DFT results

Crystal & Symmetry & System & Functional & Remark & Result & observed \\
\hline
SnHfNb2S8 & P3m1 & neutral point defect V_S (site 8 of 8), 48-atom supercell, referenced to the pure elements & PBE+D3(BJ) & - & defect formation enthalpy ΔH_f 1.75 eV & - \\
MgZnO2 & Pmn21 & neutral Zn interstitial, 32-atom cell, from the pure elements & PBE+D3(BJ) & doubtful: it includes the strain energy of another functional's geometry & defect formation enthalpy ΔH_f 3.39 eV & - \\
chloromagnesite (MgCl2) & - & nanosheet, 1L & r2SCAN+D4 & - & conduction band minimum below the vacuum level 1.60 eV & - \\
ordered Sn0.5Ge0.5O2 (100) & Pmn2_1 & 9.3 Å thick film & HSE06 & - & conduction band minimum below the vacuum level 6.05 eV & - \\
K2ZrO3 & Pnma & Rb substituting for K, 1 in 8 & PBEsol & - & substitution energy 0.10 eV & - \\
ordered InSe0.5S0.5 & - & point defect Sb_Se in a sheet, dopant: Sb, 11.1% & HSE06 & - & M_tot per cell 1 μB; largest on-site spin moment 0.264 μB & - \\
AgCu5Sn2 & Pmm2 & neutral point defect V_Sn (site 1 of 2), 32-atom simulation cell & r2SCAN & - & mean outward relaxation of the nearest neighbours around the defect -0.126 Å; largest displacement magnitude among host-lattice atoms 0.349 Å & - \\
Ni2GeSi & Pmm2 & (110) surface, 4.5 Å film & LDA & doubtful: it includes the strain energy of another functional's geometry & surface energy σ 1.33 J m⁻² & - \\
GeSi2N4 & Cc & vanadium-on-silicon substitution (site 1 of 2), site fraction 1/8 & PBE & - & a-axis lattice constant 6.665 Å; unit-cell edge length b 9.437 Å; lattice constant c 5.774 Å; mean distance between the dopant and its 4 nearest neighbours 1.875 Å; volume change per atom 2.093 % & - \\
AuPdSn2 (11-20) & P-3m1 & 8.5 Å thick film & r2SCAN+SOC & - & density of states N(E) averaged over approximately E_F ± 0.2 eV 0.611 states/eV per atom & - \\
NdY (11-20) & R-3m & 3.6 Å thick film & PBE & not the ground state & electron work function 2.78 eV & - \\
Hf2ZrSi3N8 & P1 & - & PET-OMAD-S (machine-learned potential) & - & E_form -1.27 eV/atom & - \\
LaCu2InO4 & P-1 & point defect Hg_In, site fraction 1/4 & PBE & doubtful: it relaxed to a cell whose proportions differ from the given one's by over 8% & substitution energy 2.85 eV & - \\
calcite-type NaNO3 & - & - & PBEsol & - & static ε_r 5.5 & static permittivity 5.2 (293 K) \\
LuAgSe2 & P2_12_12_1 & - & r2SCAN & - & E_form -1.36 eV/atom & - \\
CaN2 & - & (100) slab, thickness ~9 Å, Sr replacing the outermost Ca atoms & LDA & - & electron work function 1.86 eV & - \\
Mg2CdZnO4 & P4/mmm & point defect Cl_O (next to 2 Cd and 4 Mg), site fraction 1/16 & r2SCAN & - & substitution energy 4.51 eV & - \\
wurtzite GaP (11-20) & - & 5.7 Å thick film & HSE06@PBE & - & conduction band minimum below the vacuum level 4.35 eV & GaP (cubic, F-43m): electron affinity 4 eV \\
ordered Zr0.4Ti0.6 & Cm & neutral point defect V_Ti (site 4 of 6), 30-atom simulation cell & PBEsol & - & density of states N(E) averaged over approximately E_F ± 0.4 eV 1.323 states/eV per atom & - \\
HfGeO4 & C2/c & neutral point defect V_Ge, 24-atom supercell, referenced to the pure elements & PET-OMat-S (machine-learned potential) & - & defect formation enthalpy ΔH_f 10.44 eV & - \\
Ca2AuN & P2_1/m & neutral point defect V_Ca (15-fold site), 32-atom simulation cell & PBEsol & - & mean outward relaxation of the nearest neighbours around the defect 0.301 Å; largest displacement magnitude among host-lattice atoms 1.041 Å & - \\
NbWSSe3 & P3m1 & neutral Se-on-S antisite, 24-atom cell & r2SCAN+rVV10 & - & density of states N(E) averaged over approximately E_F ± 0.4 eV 0.370 states/eV per atom & - \\
In2AlN3 & Cmc21 & neutral N vacancy (next to 2 Al), 24-atom cell, from the pure elements & LDA & doubtful: it includes the strain energy of another functional's geometry & defect formation enthalpy ΔH_f 3.45 eV & - \\
YSc4N5 & I4/m & (001) surface, 4.6 Å film & LDA & - & ionization energy 3.57 eV & - \\